Calculated properties

V4GaC3 (P63/mmc, No. 194), (10-11) face, terminated by V over C (out of VC), Ga (out of VGa), V (out of VGa), V, V, C, C, VC, VGa, C, V (out of VGa) and V; r2SCAN meta-GGA; work function φ 3.7 eV
Ti5NbBi2 (P-4m2, No. 115), (100) face, terminated by Ti2Bi over Ti; r2SCAN meta-GGA; work function φ 3.7 eV
Sc6IrTe2 (P-62m, No. 189), (0001) face, terminated by Sc3Ir over Sc3Te2; r2SCAN meta-GGA; work function φ 3.4 eV
lacunar spinel GaV4S8 (F-43m, No. 216), (100) face, terminated by 4 S over 2 V; r2SCAN meta-GGA; work function φ 5.0 eV
CaPd2As2 (I4/mmm, No. 139), (001) face, terminated by As over 2 Pd; r2SCAN meta-GGA; work function φ 4.8 eV
FeSbTe (P21/c), (001) surface, ending in SbTe over 2 Fe; r2SCAN meta-GGA; work function φ 4.7 eV
Li6Nb2O7 (P-1, No. 2), (212) face, terminated by Li over LiNbO; r2SCAN meta-GGA; work function φ 2.1 eV
ScRh2Ge (I4/mmm, No. 139), (112) face, terminated by ScRh2Ge over ScRh2Ge; r2SCAN meta-GGA; work function φ 4.0 eV
WMo3 (P4/mmm), (100) surface, ending in WMo over 2 Mo; r2SCAN meta-GGA; work function φ 3.9 eV
Y14ScIn (P4/mmm), (001) surface, ending in 4 Y over Y2ScIn; r2SCAN meta-GGA; work function φ 3.1 eV
Au4Al (P213), (110) surface, ending in Au over Au, Au, Au and AuAl; r2SCAN meta-GGA; work function φ 4.9 eV
BaSrAg2P2 (P-3m1, No. 164), (0001) face, terminated by half a plane of Sr over AgP; r2SCAN+rVV10 (remark: The ionisation energy lies outside the usual range, so it may be wrong); work function φ 1.6 eV